Relaxed structures from a DFT study of these cases:
- a regular Ge-Ge bond with added 2 H near the interface of GeO2 on Ge(001)
- a regular Ge-Ge bond near the interface of GeO2 on Ge(001)

They can include metastable forms and reference structures, such as a clean host or a free molecule. Learned potentials proposed many of the starting structures, and made any amorphous part.

A periodic cell (Ge124H8O63, charge +2), relaxed in r2SCAN:
195
Lattice="11.3532 0 0 0 11.3532 0 0.4811 -0.3806 28.5721" pbc="T T T"
O 5.021 4.8 0.07
H 4.37 9.266 0.052
O 5.783 0.552 0.58
O 8.563 8.215 0.748
O 3.16 2.817 0.791
H 11.142 5.421 1.021
Ge 9.75 9.466 1.248
Ge 7.203 1.371 1.305
Ge 2.026 7.448 1.285
Ge 1.972 1.646 1.429
Ge 4.279 4.021 1.481
Ge 10.181 4.348 1.524
Ge 3.872 9.17 1.477
Ge 7.445 7.107 1.644
Ge 0.179 8.408 2.63
Ge 8.609 11.185 2.614
Ge 0.182 2.742 2.745
Ge 2.945 5.627 2.722
Ge 3.056 11.179 2.695
Ge 5.906 2.79 2.818
Ge 5.736 8.352 2.852
Ge 8.736 5.59 3.01
Ge 4.49 1.255 4.148
Ge 10.071 1.254 4.07
Ge 1.519 9.879 4.13
Ge 1.555 4.195 4.177
Ge 10.213 7.047 4.243
Ge 7.195 9.861 4.151
Ge 7.255 4.166 4.302
Ge 4.393 6.901 4.261
Ge 3.024 2.725 5.52
Ge 8.709 2.686 5.582
Ge 2.958 8.419 5.561
Ge 8.68 8.458 5.552
Ge 0.114 11.254 5.575
Ge 5.86 11.256 5.643
Ge 5.811 5.543 5.698
Ge 0.203 5.587 5.663
Ge 1.571 1.333 6.952
Ge 7.289 1.312 7.045
Ge 10.104 4.14 7.01
Ge 7.272 7.027 6.993
Ge 4.401 9.821 6.997
Ge 10.07 9.845 7.03
Ge 4.397 4.101 7.055
Ge 1.604 7.005 7.06
Ge 2.978 -0.092 8.38
Ge 0.186 2.737 8.419
Ge 8.671 5.584 8.394
Ge 0.146 8.414 8.437
Ge 5.843 8.421 8.422
Ge 8.682 -0.097 8.478
Ge 5.852 2.716 8.452
Ge 3.01 5.566 8.466
Ge 4.396 1.298 9.83
Ge 7.267 4.182 9.83
Ge 10.071 6.984 9.848
Ge 1.588 9.839 9.824
Ge 10.133 1.326 9.861
Ge 1.579 4.144 9.879
Ge 4.451 6.992 9.859
Ge 7.241 9.835 9.877
Ge 8.715 2.791 11.227
Ge 3.026 8.44 11.243
Ge 0.195 -0.116 11.265
Ge 5.781 -0.11 11.267
Ge 3.023 2.72 11.284
Ge 5.849 5.564 11.28
Ge 11.493 5.573 11.264
Ge 8.662 8.405 11.286
Ge 7.218 1.394 12.554
Ge 1.591 7.014 12.617
Ge 1.628 1.266 12.704
Ge 4.429 4.156 12.716
Ge 10.105 4.167 12.727
Ge 7.229 6.989 12.714
Ge 10.119 9.83 12.677
Ge 4.388 9.839 12.752
Ge 8.616 -0.024 13.908
Ge 5.888 2.742 14.113
Ge 11.575 2.695 14.072
Ge 2.953 5.588 14.062
Ge 8.668 5.611 14.13
Ge 11.588 8.405 14.1
Ge 5.785 8.395 14.154
Ge 3.007 -0.108 14.254
Ge 10.07 1.273 15.372
Ge 7.306 9.876 15.368
Ge 1.628 4.116 15.5
Ge 10.181 6.97 15.508
Ge 4.54 1.297 15.602
Ge 7.283 4.174 15.565
Ge 4.289 6.978 15.584
Ge 1.553 9.798 15.716
Ge 9.201 8.939 16.56
Ge 10.881 10.787 16.726
Ge 8.989 2.927 16.795
Ge 6.028 -0.141 16.938
Ge 3.372 3.037 16.887
Ge 11.358 5.302 16.857
Ge 5.647 5.443 16.884
Ge 2.944 8.356 17.222
O 10.132 4.134 17.39
O 4.472 4.28 17.566
H 6.9 0.658 17.905
H 0.596 5.785 18.17
O 6.388 6.468 18.164
O 8.525 8.749 18.223
O 8.487 2.198 18.346
Ge 4.735 9.641 18.295
O 10.717 0.176 18.369
O 2.722 2.274 18.366
O 2.153 7.526 18.721
H 2.728 10.605 19.344
O 3.681 10.856 19.386
O 6.652 3.893 19.531
O 5.534 8.766 19.622
Ge 6.307 7.192 19.748
O 1.062 9.863 19.702
Ge 8.186 3.062 19.816
O 10.72 7.438 19.759
Ge 9.113 8.432 19.797
Ge 2.565 2.888 19.986
Ge 1.134 8.14 19.98
Ge 10.969 10.894 19.951
O 0.973 3.574 20.118
O 9.495 4.141 20.252
O 3.726 4.13 20.358
H 10.706 6.624 20.373
O 7.903 7.443 20.52
O 9.708 9.848 20.61
Ge 5.413 4.381 20.693
O 5.534 6.115 20.894
O 11.336 0.828 21.014
O 2.713 1.488 21.047
Ge 3.904 0.24 21.085
O 8.009 1.923 21.134
O 5.544 0.765 21.161
Ge 10.977 3.943 21.155
O 11.208 5.642 21.58
O 1.353 7.852 21.669
O 3.475 10.185 21.976
Ge 6.541 1.914 22.083
O 5.83 3.514 22.156
O 10.82 2.969 22.578
O 5.658 8.34 22.577
Ge 11.176 1.251 22.716
Ge 0.505 6.759 22.799
Ge 4.422 9.412 23.249
O 9.9 0.292 23.346
O 10.415 7.466 23.501
O 3.405 2.765 23.554
O 1.251 1.005 23.68
O 6.899 1.504 23.709
O 7.723 6.373 23.688
O 1.745 6.155 23.847
Ge 6.134 7.123 23.791
H 4.009 3.408 23.947
O 4.705 6.073 23.976
O 5.029 10.811 24.089
O 3.225 8.539 24.162
Ge 2.13 2.212 24.612
Ge 9.248 6.679 24.604
Ge 3.215 6.837 24.588
O 7.925 10.35 24.608
Ge 6.551 0.076 24.654
O 1.055 3.54 24.93
Ge 9.5 -0.261 24.976
O 10.132 5.218 24.988
O 6.065 8.226 25.159
O 10.549 9.776 25.411
H 9.437 0.862 25.986
O 2.869 1.474 26
Ge 11.25 4.284 25.992
O 8.771 7.624 26.001
O 6.4 0.67 26.283
O 3.094 6.561 26.296
O 1.711 10.192 26.425
Ge 7.123 8.008 26.532
O 0.513 7.707 26.742
O 10.356 2.987 26.757
Ge 11.543 9.418 26.796
Ge 2.674 0.122 27.08
O 0.798 5.108 27.245
O 6.414 6.594 27.249
Ge 1.722 6.611 27.434
O 4.21 10.711 27.429
O 6.958 9.467 27.473
O 8.152 4.382 27.621
Ge 5.942 10.922 27.56
Ge 9.353 3.223 28.201
O 10.778 9.859 28.309
Ge 6.955 5.401 28.427
O 1.787 0.624 28.495
O 8.568 1.664 28.488

A periodic cell (Ge124H8O63, charge +2), relaxed in r2SCAN:
195
Lattice="11.3532 0 0 0 11.3532 0 0.4811 -0.3806 28.5721" pbc="T T T"
O 5.015 4.814 0.101
H 4.347 9.293 0.063
O 5.789 0.57 0.584
O 3.16 2.826 0.821
O 8.573 8.226 0.772
H 11.145 5.435 1.05
Ge 7.209 1.376 1.318
Ge 2.031 7.442 1.303
Ge 9.762 9.468 1.287
Ge 1.971 1.653 1.452
Ge 4.28 4.027 1.509
Ge 10.179 4.359 1.536
Ge 3.864 9.177 1.491
Ge 7.448 7.115 1.656
Ge 8.606 11.188 2.635
Ge 2.944 5.631 2.748
Ge 0.183 8.4 2.656
Ge 3.049 11.182 2.715
Ge 0.175 2.75 2.76
Ge 5.908 2.79 2.836
Ge 5.734 8.358 2.86
Ge 8.733 5.595 3.025
Ge 10.065 1.261 4.085
Ge 4.485 1.258 4.165
Ge 1.547 4.2 4.195
Ge 1.514 9.881 4.15
Ge 7.186 9.866 4.167
Ge 7.251 4.171 4.318
Ge 4.391 6.91 4.277
Ge 10.207 7.047 4.266
Ge 3.015 2.728 5.535
Ge 8.701 2.69 5.597
Ge 2.952 8.424 5.577
Ge 8.67 8.462 5.569
Ge 0.104 11.258 5.591
Ge 5.805 5.548 5.712
Ge 0.194 5.588 5.685
Ge 5.85 11.258 5.661
Ge 1.56 1.338 6.968
Ge 10.092 4.141 7.027
Ge 7.26 7.032 7.01
Ge 4.389 9.825 7.015
Ge 10.057 9.851 7.045
Ge 7.279 1.316 7.059
Ge 4.387 4.108 7.068
Ge 1.597 7.011 7.075
Ge 2.962 -0.09 8.395
Ge 0.171 2.739 8.437
Ge 8.658 5.586 8.406
Ge 5.825 8.422 8.439
Ge 11.487 8.418 8.449
Ge 8.668 -0.094 8.494
Ge 5.841 2.721 8.463
Ge 3 5.571 8.481
Ge 4.383 1.301 9.835
Ge 7.251 4.191 9.844
Ge 1.567 9.846 9.84
Ge 10.115 1.331 9.88
Ge 1.564 4.152 9.89
Ge 4.431 6.998 9.883
Ge 10.059 6.986 9.856
Ge 7.223 9.835 9.89
Ge 8.696 2.801 11.243
Ge 5.757 -0.111 11.275
Ge 11.523 -0.115 11.286
Ge 3.007 2.722 11.283
Ge 5.834 5.567 11.299
Ge 11.481 5.584 11.279
Ge 2.997 8.446 11.264
Ge 8.645 8.399 11.29
Ge 7.192 1.399 12.556
Ge 1.619 1.269 12.706
Ge 4.401 4.157 12.719
Ge 10.094 4.177 12.74
Ge 1.56 7.028 12.651
Ge 7.218 6.993 12.732
Ge 10.09 9.819 12.689
Ge 4.362 9.844 12.766
Ge 8.573 -0.039 13.901
Ge 5.834 2.717 14.113
Ge 11.587 2.717 14.071
Ge 2.936 5.593 14.071
Ge 11.539 8.409 14.146
Ge 8.673 5.625 14.158
Ge 5.768 8.401 14.158
Ge 2.975 -0.102 14.269
Ge 10.084 1.239 15.317
Ge 7.247 9.907 15.388
Ge 1.612 4.141 15.526
Ge 7.204 4.194 15.529
Ge 4.493 1.295 15.632
Ge 4.268 6.996 15.576
Ge 10.139 6.993 15.594
Ge 1.536 9.798 15.74
Ge 8.974 2.944 16.629
Ge 9.109 8.97 16.611
Ge 10.84 10.774 16.742
Ge 3.345 3.048 16.914
Ge 11.337 5.305 16.906
Ge 5.624 5.47 16.885
Ge 5.938 -0.163 16.985
Ge 2.952 8.361 17.21
O 10.088 4.097 17.32
O 4.493 4.265 17.563
H 6.807 0.679 17.916
O 6.448 6.422 18.156
H 0.542 5.643 18.272
O 8.407 8.969 18.266
O 10.583 0.197 18.439
O 8.668 2.079 18.354
O 2.666 2.316 18.392
Ge 4.629 9.671 18.402
H 9.372 1.37 18.461
O 2.154 7.482 18.648
O 10.72 7.628 19.266
O 3.536 10.724 19.428
O 6.797 3.789 19.452
O 5.49 8.702 19.633
O 1.106 9.846 19.645
H 2.067 10.245 19.572
Ge 6.376 7.195 19.727
Ge 9.198 8.423 19.712
Ge 0.987 7.987 19.828
Ge 8.289 2.996 19.898
Ge 2.652 2.887 20.04
Ge 10.976 10.888 20.008
O 9.655 3.988 20.201
O 1.115 3.648 20.31
O 3.868 4.11 20.288
O 7.979 7.445 20.453
Ge 5.549 4.327 20.631
O 9.792 9.796 20.659
O 5.702 6.044 20.875
Ge 3.915 0.138 20.995
O 11.508 0.783 21.034
O 5.589 0.623 21.122
O 2.86 1.512 21.097
O 8.068 1.753 21.087
Ge 11.05 3.93 21.275
O 1.216 7.813 21.531
O 11.07 5.558 21.815
Ge 6.569 1.77 22.032
O 3.449 10.201 22.045
O 5.968 3.415 22.061
O 10.762 2.855 22.606
O 5.647 8.34 22.589
Ge 11.27 1.188 22.749
Ge 0.458 6.785 22.788
O 10.047 0.121 23.306
Ge 4.424 9.424 23.276
O 3.45 2.886 23.616
O 10.431 7.544 23.572
O 1.351 1.034 23.712
O 6.968 1.433 23.664
O 7.73 6.393 23.699
O 1.754 6.224 23.803
Ge 6.136 7.13 23.801
H 4.01 3.558 24.026
O 4.707 6.079 23.987
O 5.057 10.803 24.132
O 3.246 8.561 24.222
Ge 2.176 2.28 24.643
Ge 9.254 6.71 24.616
Ge 3.212 6.85 24.59
O 7.968 10.322 24.609
Ge 6.594 0.046 24.661
O 1.043 3.57 24.926
Ge 9.547 -0.293 24.952
O 10.118 5.239 25.013
O 6.071 8.231 25.173
O 10.533 9.748 25.503
H 9.492 0.912 25.865
O 2.892 1.549 26.049
Ge 11.241 4.307 25.999
O 8.763 7.611 26.04
O 6.458 0.667 26.283
O 3.091 6.523 26.293
O 1.707 10.26 26.419
Ge 7.119 8.008 26.55
O 10.356 3.001 26.766
O 0.557 7.736 26.802
Ge 11.579 9.443 26.852
Ge 2.691 0.167 27.09
O 0.784 5.117 27.266
O 6.394 6.606 27.279
O 4.225 10.747 27.427
Ge 1.743 6.599 27.451
O 6.949 9.466 27.495
O 8.138 4.379 27.639
Ge 5.959 10.937 27.561
Ge 9.355 3.233 28.209
Ge 6.951 5.409 28.443
O 10.835 9.879 28.377
O 1.798 0.636 28.514
O 8.586 1.667 28.511

A periodic cell (Ge124H8O63, charge +2), relaxed in r2SCAN:
195
Lattice="11.3532 0 0 0 11.3532 0 0.4811 -0.3806 28.5721" pbc="T T T"
O 5.025 4.81 0.09
H 4.368 9.274 0.064
O 5.797 0.559 0.583
O 3.166 2.823 0.813
O 8.572 8.224 0.768
H 11.153 5.43 1.05
Ge 7.214 1.375 1.312
Ge 2.033 7.443 1.296
Ge 9.76 9.471 1.274
Ge 1.976 1.652 1.444
Ge 4.286 4.026 1.499
Ge 10.186 4.354 1.532
Ge 3.872 9.171 1.488
Ge 7.45 7.111 1.651
Ge 0.187 8.405 2.646
Ge 8.612 11.188 2.631
Ge 2.949 5.63 2.739
Ge 3.056 11.18 2.706
Ge 0.183 2.747 2.758
Ge 5.913 2.79 2.829
Ge 5.739 8.353 2.86
Ge 8.738 5.591 3.019
Ge 10.073 1.258 4.083
Ge 1.521 9.881 4.144
Ge 4.492 1.257 4.158
Ge 1.556 4.199 4.19
Ge 7.194 9.863 4.163
Ge 7.258 4.168 4.314
Ge 4.396 6.905 4.274
Ge 10.213 7.047 4.256
Ge 3.024 2.726 5.531
Ge 8.71 2.688 5.595
Ge 2.959 8.421 5.574
Ge 8.678 8.459 5.564
Ge 0.113 11.256 5.588
Ge 5.812 5.544 5.71
Ge 0.202 5.588 5.678
Ge 5.858 11.257 5.656
Ge 1.57 1.336 6.965
Ge 10.102 4.141 7.024
Ge 7.268 7.029 7.006
Ge 4.399 9.823 7.01
Ge 10.067 9.847 7.042
Ge 7.288 1.312 7.057
Ge 4.396 4.103 7.067
Ge 1.604 7.008 7.072
Ge 2.973 -0.092 8.391
Ge 0.183 2.739 8.435
Ge 8.668 5.584 8.404
Ge 0.142 8.414 8.448
Ge 5.836 8.42 8.437
Ge 8.679 -0.098 8.492
Ge 5.851 2.717 8.462
Ge 3.009 5.568 8.479
Ge 4.393 1.299 9.835
Ge 7.263 4.186 9.841
Ge 1.58 9.841 9.835
Ge 10.128 1.329 9.876
Ge 1.576 4.15 9.893
Ge 4.444 6.993 9.88
Ge 10.067 6.983 9.858
Ge 7.235 9.83 9.89
Ge 8.71 2.798 11.24
Ge 5.771 -0.113 11.273
Ge 11.541 -0.117 11.279
Ge 3.022 2.722 11.289
Ge 5.847 5.563 11.297
Ge 11.486 5.578 11.282
Ge 3.008 8.441 11.26
Ge 8.654 8.394 11.298
Ge 7.206 1.397 12.553
Ge 1.573 7.022 12.648
Ge 1.627 1.27 12.707
Ge 4.421 4.156 12.726
Ge 10.102 4.171 12.746
Ge 7.23 6.98 12.74
Ge 10.108 9.822 12.683
Ge 4.377 9.837 12.76
Ge 8.597 -0.034 13.897
Ge 0.238 2.707 14.078
Ge 5.871 2.726 14.119
Ge 2.944 5.586 14.073
Ge 11.551 8.407 14.143
Ge 8.676 5.607 14.172
Ge 5.771 8.39 14.158
Ge 3 -0.097 14.259
Ge 10.065 1.271 15.34
Ge 7.275 9.891 15.362
Ge 1.621 4.13 15.525
Ge 4.523 1.298 15.62
Ge 7.253 4.161 15.573
Ge 4.273 6.984 15.586
Ge 10.164 6.972 15.586
Ge 1.571 9.799 15.729
Ge 9.107 8.927 16.61
Ge 10.839 10.74 16.664
Ge 8.985 2.912 16.77
Ge 3.361 3.038 16.906
Ge 11.362 5.301 16.915
Ge 5.635 5.445 16.879
Ge 6.004 -0.146 16.955
Ge 2.938 8.351 17.234
O 10.125 4.107 17.364
O 4.475 4.275 17.577
H 6.881 0.669 17.904
O 6.441 6.439 18.131
H 0.597 5.698 18.252
O 8.404 8.941 18.259
Ge 4.732 9.618 18.318
O 8.716 2.068 18.377
O 2.707 2.264 18.375
O 10.556 0.177 18.474
H 9.842 0.898 18.477
O 2.142 7.542 18.685
O 10.702 7.604 19.312
H 2.714 10.555 19.379
O 3.669 10.817 19.402
O 6.728 3.756 19.454
O 5.515 8.705 19.619
O 1.03 9.9 19.607
Ge 6.365 7.167 19.721
Ge 9.178 8.393 19.72
Ge 8.268 2.974 19.831
Ge 0.957 8.114 19.838
Ge 2.589 2.865 20.009
Ge 10.965 10.821 20.103
O 0.999 3.533 20.172
O 3.803 4.066 20.336
O 9.538 4.071 20.262
O 7.957 7.408 20.453
Ge 5.5 4.31 20.624
O 9.672 9.806 20.669
O 5.621 6.037 20.836
Ge 3.92 0.207 21.095
O 5.568 0.716 21.146
O 11.362 0.816 21.058
O 2.741 1.463 21.065
O 8.058 1.794 21.103
Ge 11.008 3.955 21.21
O 1.19 7.93 21.554
O 11.234 5.589 21.676
O 3.481 10.168 21.996
Ge 6.59 1.843 22.063
O 5.932 3.465 22.095
O 10.79 2.945 22.611
O 5.656 8.31 22.575
Ge 0.468 6.816 22.743
Ge 11.194 1.254 22.769
Ge 4.445 9.402 23.26
O 9.945 0.24 23.366
O 10.396 7.499 23.518
O 3.433 2.796 23.574
O 1.279 1.028 23.718
O 6.954 1.473 23.696
O 7.712 6.352 23.71
O 1.732 6.256 23.804
Ge 6.127 7.103 23.802
H 4 3.485 23.944
O 4.685 6.072 23.986
O 5.063 10.816 24.067
O 3.255 8.571 24.21
Ge 2.156 2.25 24.634
Ge 9.248 6.686 24.602
Ge 3.196 6.859 24.584
O 7.945 10.33 24.636
Ge 6.579 0.064 24.659
O 1.085 3.584 24.944
Ge 9.518 -0.279 24.999
O 10.116 5.224 25.017
O 6.063 8.224 25.159
O 10.556 9.763 25.459
H 9.452 0.864 25.986
O 2.887 1.504 26.024
Ge 11.253 4.303 25.997
O 8.766 7.621 26.009
O 6.412 0.671 26.283
O 3.079 6.55 26.291
O 1.717 10.214 26.442
Ge 7.122 8.008 26.531
O 10.371 2.992 26.761
O 0.52 7.721 26.806
Ge 11.561 9.431 26.837
Ge 2.684 0.144 27.091
O 0.786 5.115 27.271
O 6.41 6.6 27.26
Ge 1.731 6.605 27.449
O 4.217 10.73 27.446
O 6.95 9.464 27.48
O 8.152 4.378 27.632
Ge 5.951 10.928 27.564
Ge 9.365 3.228 28.202
O 10.798 9.882 28.349
Ge 6.96 5.407 28.432
O 1.792 0.64 28.508
O 8.588 1.665 28.502

A periodic cell (Ge124H8O63, charge +2), relaxed in r2SCAN:
195
Lattice="11.3532 0 0 0 11.3532 0 0.4811 -0.3806 28.5721" pbc="T T T"
O 5.017 4.816 0.094
H 4.355 9.281 0.063
O 5.794 0.567 0.589
O 3.164 2.825 0.815
O 8.571 8.226 0.772
H 11.145 5.436 1.042
Ge 7.215 1.377 1.316
Ge 2.032 7.44 1.298
Ge 9.76 9.468 1.287
Ge 1.972 1.654 1.442
Ge 4.283 4.028 1.502
Ge 10.181 4.358 1.53
Ge 3.866 9.172 1.49
Ge 7.447 7.113 1.652
Ge 8.609 11.189 2.636
Ge 2.947 5.631 2.744
Ge 0.185 8.4 2.652
Ge 3.05 11.181 2.707
Ge 0.179 2.75 2.755
Ge 5.911 2.791 2.831
Ge 5.735 8.355 2.859
Ge 8.734 5.593 3.02
Ge 10.069 1.262 4.083
Ge 1.516 9.882 4.145
Ge 4.486 1.258 4.158
Ge 1.55 4.2 4.191
Ge 7.188 9.865 4.164
Ge 7.253 4.171 4.316
Ge 4.393 6.908 4.275
Ge 10.208 7.046 4.261
Ge 3.017 2.728 5.532
Ge 8.704 2.69 5.594
Ge 2.954 8.424 5.574
Ge 8.672 8.461 5.565
Ge 0.107 11.258 5.588
Ge 5.807 5.547 5.711
Ge 0.196 5.588 5.68
Ge 5.851 11.258 5.656
Ge 1.562 1.338 6.965
Ge 10.095 4.142 7.025
Ge 7.262 7.032 7.007
Ge 4.392 9.825 7.011
Ge 10.06 9.851 7.042
Ge 7.281 1.315 7.056
Ge 4.389 4.106 7.066
Ge 1.598 7.011 7.072
Ge 2.965 -0.09 8.391
Ge 0.174 2.74 8.435
Ge 8.661 5.586 8.404
Ge 5.828 8.422 8.437
Ge 11.489 8.418 8.447
Ge 8.67 -0.094 8.492
Ge 5.844 2.72 8.46
Ge 3.002 5.57 8.479
Ge 4.385 1.302 9.833
Ge 7.254 4.19 9.84
Ge 1.572 9.845 9.836
Ge 10.118 1.331 9.877
Ge 1.566 4.153 9.889
Ge 4.435 6.997 9.88
Ge 10.061 6.985 9.855
Ge 7.226 9.834 9.889
Ge 8.699 2.802 11.24
Ge 5.758 -0.111 11.273
Ge 11.53 -0.114 11.28
Ge 3.01 2.723 11.283
Ge 5.837 5.566 11.297
Ge 11.482 5.584 11.28
Ge 3 8.444 11.261
Ge 8.648 8.398 11.291
Ge 7.193 1.4 12.551
Ge 1.622 1.271 12.705
Ge 4.404 4.158 12.72
Ge 10.095 4.176 12.74
Ge 1.564 7.028 12.651
Ge 7.22 6.989 12.733
Ge 10.101 9.818 12.682
Ge 4.364 9.842 12.765
Ge 8.586 -0.035 13.885
Ge 5.84 2.72 14.113
Ge 11.588 2.716 14.072
Ge 2.937 5.593 14.073
Ge 11.548 8.412 14.147
Ge 8.676 5.623 14.16
Ge 5.766 8.397 14.158
Ge 2.976 -0.104 14.268
Ge 10.084 1.238 15.315
Ge 7.274 9.895 15.362
Ge 1.61 4.143 15.529
Ge 7.207 4.193 15.536
Ge 4.493 1.298 15.629
Ge 4.259 7.002 15.586
Ge 10.147 6.991 15.591
Ge 1.526 9.817 15.747
Ge 8.978 2.939 16.638
Ge 9.117 8.96 16.615
Ge 10.828 10.784 16.758
Ge 5.98 -0.153 16.947
Ge 3.341 3.049 16.919
Ge 11.339 5.309 16.914
Ge 5.617 5.467 16.885
Ge 2.916 8.36 17.225
O 10.09 4.098 17.32
O 4.49 4.263 17.574
H 6.834 0.661 17.916
O 6.442 6.423 18.152
H 0.543 5.657 18.277
O 8.383 8.918 18.251
Ge 4.715 9.613 18.316
O 10.557 0.214 18.428
O 8.686 2.07 18.363
O 2.655 2.32 18.399
H 9.398 1.352 18.464
O 2.128 7.51 18.652
O 10.705 7.604 19.302
H 2.708 10.527 19.412
O 3.662 10.819 19.404
O 6.812 3.781 19.464
O 5.506 8.705 19.619
O 1.088 9.88 19.618
Ge 6.39 7.188 19.727
Ge 9.195 8.424 19.713
Ge 0.964 8.102 19.823
Ge 8.315 2.995 19.897
Ge 2.639 2.897 20.045
Ge 10.999 10.855 19.983
O 9.67 4.001 20.195
O 1.13 3.691 20.337
O 3.895 4.064 20.316
O 7.975 7.443 20.462
Ge 5.571 4.327 20.642
O 9.727 9.835 20.626
O 5.686 6.048 20.865
O 11.422 0.814 21.001
Ge 3.941 0.206 21.088
O 5.595 0.713 21.137
O 2.794 1.49 21.085
O 8.094 1.774 21.111
Ge 11.049 3.947 21.291
O 1.219 7.827 21.522
O 11.039 5.562 21.86
O 3.499 10.174 21.997
Ge 6.614 1.822 22.071
O 6.009 3.463 22.098
O 10.76 2.866 22.617
O 5.676 8.322 22.578
Ge 11.234 1.185 22.718
Ge 0.465 6.811 22.772
O 10.012 0.134 23.309
Ge 4.459 9.408 23.262
O 3.446 2.822 23.587
O 10.445 7.56 23.586
O 1.32 1.01 23.681
O 6.991 1.456 23.698
O 7.743 6.381 23.712
O 1.758 6.242 23.798
Ge 6.152 7.118 23.805
H 3.998 3.506 23.987
O 4.711 6.082 23.99
O 5.082 10.824 24.064
O 3.266 8.573 24.205
Ge 2.157 2.243 24.618
Ge 9.274 6.713 24.619
Ge 3.214 6.861 24.581
O 7.969 10.322 24.633
Ge 6.602 0.051 24.668
O 1.061 3.559 24.92
Ge 9.551 -0.287 24.96
O 10.127 5.24 25.029
O 6.079 8.237 25.163
O 10.554 9.76 25.494
H 9.496 0.909 25.884
O 2.88 1.499 26.013
Ge 11.258 4.298 25.992
O 8.773 7.622 26.037
O 6.433 0.665 26.287
O 3.092 6.562 26.29
Ge 7.127 8.011 26.543
O 1.728 10.201 26.453
O 10.368 2.996 26.763
O 0.519 7.713 26.826
Ge 11.57 9.426 26.859
Ge 2.686 0.144 27.089
O 0.818 5.097 27.256
O 6.404 6.603 27.263
Ge 1.743 6.598 27.448
O 4.224 10.739 27.441
O 6.95 9.464 27.495
O 8.141 4.374 27.633
Ge 5.956 10.931 27.57
Ge 9.361 3.231 28.202
Ge 6.955 5.408 28.433
O 10.818 9.883 28.374
O 1.794 0.647 28.502
O 8.59 1.665 28.505
